DFT results

At the HSE06 level, MgCd2BeS4 [I-4] shows a calculated band gap of 3.33 eV.

According to HSE06, ordered In0.25Al0.75P [P63mc] has a calculated band gap of 2.32 eV.

At the HSE06 level, LiHg2InTe4 [I-4] shows a calculated band gap of 1.20 eV.

At the r²SCAN level, MgSc8In22TcS48 [P1] shows a calculated band gap of 1.31 eV.

According to HSE06, Ba3Mg2Cu2P4 [P-3m1] has a calculated band gap of 0.83 eV.

At the DD-r2SCANH with spin-orbit coupling level, Sn3MoTe3O2F16 [C2] shows a calculated band gap of 3.66 eV.

At the r²SCAN level, Cs2LaPd5As2 [I4/mmm] shows a calculated band gap of 0.00 eV.

At the HSE06 level, BPO4NH3 [P1] shows a calculated band gap of 8.04 eV.

At the HSE06 level, Ca2Mo3O8 [R3m] shows a calculated band gap of 2.18 eV.

At the HSE06 level, KLaCuWO6 [P21/m] shows a calculated band gap of 3.82 eV.

According to HSE06, LiMg6GaTe8 [F-43m] has a calculated band gap of 1.39 eV.

According to r²SCAN, Ti2TaGa2C2 [P-3m1] has a calculated band gap of 0.00 eV.

At the r2SCAN+rVV10 level, Cs2HfNiAs2 [P-4m2] shows a calculated band gap of 0.00 eV.

At the HSE06 level, MgHg2S3 [Imm2] shows a calculated band gap of 1.54 eV.

Measurements on Li2MgSnSe4 (orthorhombic) find a band gap of 2.62 eV. At the r2SCAN+rVV10 level, Li2MgSnSe4 [P2/m] shows a calculated band gap of 0.13 eV.

At the r²SCAN level, Ni5Sb4O15 [P-3] shows a calculated band gap of 0.00 eV.